First-principles data

C on N's site in InN (F-43m) was studied in r²SCAN with HSE06 band edges (remark: further charges may be stable), where its unpaired electrons (charge 0) equals 1.